Task: estimate the r2SCAN+SOC result for LaYCu2Al6 (space group Amm2, No. 38).
Answer: density of states within about 0.2 eV of the Fermi energy 0.251 states/eV per atom

Task: estimate the r2SCAN result for TiMoCN (space group R-3m, No. 166).
Answer: density of states within about 0.2 eV of the Fermi energy 0.482 states/eV per atom

Task: estimate the r2SCAN result for BaWF6 (space group Fm-3m, No. 225) (-2% uniaxial strain along [001]) (remark: doubtful: the average over energy may be far from the value at the Fermi level itself, and can even change the other way).
Answer: density of states within about 0.2 eV of the Fermi energy 1.954 states/eV per atom

Q: What does PBEsol give for Ga2BiAs (space group R3m, No. 160)?
A: The density of states within about 0.2 eV of the Fermi energy is 0.120 states/eV per atom, the VRH shear modulus G is 25.62 GPa, the Young's modulus (Voigt–Reuss–Hill average) is 65.93 GPa, the C11 is 87.56 GPa, the C12 is 36.26 GPa and the C13 is 29.33 GPa.

Task: estimate the MS-B86bl result for RuCoNiAl3 (space group P4mm, No. 99) (+1% biaxial strain in the (001) plane).
Answer: density of states within about 0.2 eV of the Fermi energy 0.352 states/eV per atom, strain energy 2.447 meV atom⁻¹ and half-trace of the in-plane stress tensor (compression negative) 3.290 GPa

Q: What does r2SCAN+SOC give for Ba2AgAuAs2 (space group P-6m2, No. 187)?
A: The density of states within about 0.2 eV of the Fermi energy is 0.021 states/eV per atom.

Task: estimate the TM result for BaCu4P2 (space group R-3m, No. 166).
Answer: density of states within about 0.2 eV of the Fermi energy 0.277 states/eV per atom

Q: What does PBEsol give for LaPdCuZn (space group R3m, No. 160) (-3.6% biaxial strain in the (11-20) plane, other dimensions held)?
A: The density of states within about 0.2 eV of the Fermi energy is 0.551 states/eV per atom, the mean Fermi speed is 5.016 10⁵ m/s and the half-trace of the in-plane stress tensor (compression negative) is -7.901 GPa.

Q: What does LDA+SOC give for Ni2SnIn (space group P4/mmm, No. 123)?
A: The density of states within about 0.2 eV of the Fermi energy is 0.324 states/eV per atom.

Q: What does MS2 give for YPt2Cu (space group P4/mmm) (on the lattice of YPt2Pd)?
A: The density of states within about 0.2 eV of the Fermi energy is 0.197 states/eV per atom and the mean Fermi speed is 6.703 10⁵ m/s.

Task: estimate the r2SCAN+SOC result for IrRuCu2Al4 (space group P3m1, No. 156).
Answer: density of states within about 0.2 eV of the Fermi energy 0.430 states/eV per atom

Task: estimate the MVS result for Ir3Pt (space group R-3m).
Answer: density of states within about 0.2 eV of the Fermi energy 0.859 states/eV per atom and mean Fermi speed 6.046 10⁵ m/s